According to PBEsol ΔSCF on r2SCAN+rVV10 geometries, a surface Mo atom (bonded to 10 Mo, and to B of the adsorbate; level with the adsorbate-free surface's top heavy atom) beside the adsorbed product of the step BH3 → BH2* + H* on bare Mo(110) slab (coverage = 0.89/nm2) (remark: its lab check passed, but had no case like this; the product may have lower forms) has a Mo 3d5/2 binding energy (referenced to the Fermi level, calibrated to one measured line) of 227.72 eV and a Mo 3d5/2 binding energy shift relative to the substrate peak of -0.17 eV.